Calculated properties

rev-vdW-DF2 run on bond scission of adsorbed CH3CH2CHCH2 that gives CH3CHCHCH2* and H* on ruthenium (10-11) finished: dTS(C-H), breaking bond = 1.40 Å, magnitude of the TS imaginary frequency with the slab atoms held fixed = 465 cm^-1, Q_ads^TS (Bader, net) = -0.27 e, zero-point vibrational energy correction to the forward reaction barrier = -0.11 eV
rev-vdW-DF2 run on reaction Rh(cod)(Cp)* + O* → Rh(cyclo[CCHCHCHCH])(cod)* + OH* on Rh(111), cod: 1,5-cyclooctadiene finished: dTS(C-H), breaking bond = 1.43 Å, transition-state H–O distance for the bond being formed = 1.24 Å, magnitude of the TS imaginary frequency with the slab atoms held fixed = 1466 cm^-1, Q_ads^TS (Bader, net) = -0.57 e, zero-point vibrational energy correction to the forward reaction barrier = -0.14 eV
rev-vdW-DF2 run on bond scission of adsorbed CH3CH that gives CH3C* and H* on molybdenum (111) finished: dTS(C-H), breaking bond = 1.38 Å, magnitude of the TS imaginary frequency with the slab atoms held fixed = 570 cm^-1, Q_ads^TS (Bader, net) = -1.02 e, zero-point vibrational energy correction to the forward reaction barrier = -0.12 eV
rev-vdW-DF2 run on bond scission of adsorbed CH2CH that gives CH2C* and H* on iridium (211) finished: dTS(C-H), breaking bond = 1.36 Å, magnitude of the TS imaginary frequency with the slab atoms held fixed = 451 cm^-1, Q_ads^TS (Bader, net) = -0.28 e, zero-point vibrational energy correction to the forward reaction barrier = -0.13 eV
rev-vdW-DF2 run on the reaction cyclo[C(O)CH2CH2CHCHCH2CH2CH]* → cyclo[C(O)CH2CHCHCHCH2CH2CH]* + H* on Cu(111) finished: dTS(C-H), breaking bond = 1.62 Å, magnitude of the TS imaginary frequency with the slab atoms held fixed = 1023 cm^-1, Q_ads^TS (Bader, net) = -0.79 e, zero-point vibrational energy correction to the forward reaction barrier = -0.19 eV
rev-vdW-DF2 run on reaction Ti(C6H6)* → Ti(cyclo[CCHCHCHCHCH])* + H* on Si-terminated C49-TiSi2(021) (axes a < c < b) finished: dTS(C-H), breaking bond = 1.62 Å, magnitude of the TS imaginary frequency with the slab atoms held fixed = 1337 cm^-1, Q_ads^TS (Bader, net) = 0.14 e, zero-point vibrational energy correction to the forward reaction barrier = -0.21 eV
rev-vdW-DF2 run on the reaction Ti(C2H5)CpCl2* → Ti(C2H4)CpCl2* + H* on Al-terminated γ-TiAl(110) (remark: the barrier may be too low, as DFT didn't follow the whole path; the barrier may be far too high, as the path may not begin at the reactant's lowest pose) finished: dTS(C-H), breaking bond = 1.75 Å, magnitude of the TS imaginary frequency with the slab atoms held fixed = 733 cm^-1, Q_ads^TS (Bader, net) = -1.08 e, zero-point vibrational energy correction to the forward reaction barrier = -0.07 eV